TiBeGe (P63/mmc), (10-11) surface
functional: r2SCAN
work function Φ: 3.90 eV

MnRuSn (Pnma, #62), (101) surface
functional: r2SCAN
work function Φ: 4.28 eV

LiLa₂Mg₃ (R3̄m, #166), (011̄5) surface
functional: r2SCAN
work function Φ: 3.17 eV

Sr₂CaSbO₆ (P2₁/c, #14), (111) surface
functional: r2SCAN
work function Φ: 5.77 eV